Calculated properties

| Compound | System | Functional | Remark | Quadrupole coupling C_Q of ¹⁷O [MHz] |
|---|---|---|---|---|
| amorphous indium zinc oxide with an atomic In:Zn ratio of 5:1 | O atom (bonded to 3 In and 1 Zn; 2.37 Å from the defect) at interstitial H (charge +1; as a hydroxyl; nearest metals In at 2.4 Å, In at 2.5 Å, In at 2.6 Å, In at 2.8 Å and In at 3.3 Å) | LAK on r²SCAN geometries | such values missed their lab check; a learned potential made the glass | -2.60 |